Simulation summary

## Cr$_{3}$Cu$_{2}$ (I4/mmm, No. 139), at 4 GPa
PBEsol+SOC results
remark: doubtful
density of states within about 0.2 eV of the Fermi energy: 0.688 states/eV per atom
maximum atom-resolved spin moment: 2.275 μ_B
maximum absolute m$_{orb}$ over all atomic sites: 0.012 μ_B

## TiNiCuZn (F$\bar{4}$3m, No. 216)
r²SCAN+rVV10 results
density of states within about 0.2 eV of the Fermi energy: 0.750 states/eV per atom
mean carrier speed at the Fermi energy: 3.131 10⁵ m/s

## TiMoPtNi (Pmmm, No. 47)
DFT-PBEsol results
density of states within about 0.2 eV of the Fermi energy: 0.792 states/eV per atom
mean carrier speed at the Fermi energy: 3.891 10⁵ m/s
shear modulus (VRH average): 104.8 GPa
VRH-averaged elastic modulus E: 273.9 GPa
ħω_p (directional average): 5.448 eV
ρ × λ (directional average): 8.350 10⁻¹⁶ Ω m²

## ZrTe$_{2}$ (R$\bar{3}$m, No. 166)
r²SCAN+rVV10 results
density of states within about 0.2 eV of the Fermi energy: 0.216 states/eV per atom
mean carrier speed at the Fermi energy: 4.318 10⁵ m/s

## TaMo$_{3}$ (Immm, No. 71)
MVS results
density of states within about 0.2 eV of the Fermi energy: 0.431 states/eV per atom
mean carrier speed at the Fermi energy: 7.476 10⁵ m/s

## Ta$_{2}$Zr$_{5}$ (I4/mmm, No. 139)
DFT-r2SCAN results
density of states within about 0.2 eV of the Fermi energy: 1.380 states/eV per atom

## LaNiZnSi (R3m, No. 160)
HSE12+SOC results
density of states within about 0.2 eV of the Fermi energy: 0.414 states/eV per atom
mean carrier speed at the Fermi energy: 5.536 10⁵ m/s

## BaAu2P4 (Immm), on the lattice of BaNi2P4
DFT-r2SCAN results
density of states within about 0.2 eV of the Fermi energy: 0.322 states/eV per atom

## Ag2CdSiSe2Te2 (Fmm2)
DFT (LDA) results
density of states within about 0.2 eV of the Fermi energy: 0.054 states/eV per atom

## InSnSb (P3m1), +0.75% uniaxial strain along [0001]
WC results
density of states within about 0.2 eV of the Fermi energy: 0.402 states/eV per atom
mean carrier speed at the Fermi energy: 8.573 10⁵ m/s

## Rh$_{3}$Sb (I4/mmm, No. 139)
vdW-DF-cx results
density of states within about 0.2 eV of the Fermi energy: 1.419 states/eV per atom
mean carrier speed at the Fermi energy: 2.319 10⁵ m/s

## Gd$_{2}$BiO$_{2}$ (I4/mmm, No. 139), uniaxially strained by +0.5% along [001]
BEEF-vdW results
density of states within about 0.2 eV of the Fermi energy: 0.162 states/eV per atom
electron spin polarization in an energy window around E$_{F}$: -18.98 %
maximum atom-resolved spin moment: 6.742 μ_B
strain energy: 0.055 meV atom⁻¹
stress along the uniaxial loading direction (positive for tension): 0.393 GPa